Task: estimate the MACE-MPA-0 (machine-learned potential) result for Al₃InSb₃As [R3m, No. 160].
Answer: ΔE_f -0.19 eV atom⁻¹

Task: estimate the MACE-MPA-0 (machine-learned potential) result for the point defect Vac(Te)⁰ (site 4 of 6) in Be₂ZnCd₃Te₆ [P1, No. 1] (pure-element reservoirs, 36-atom supercell).
Answer: defect formation enthalpy ΔH_f 2.58 eV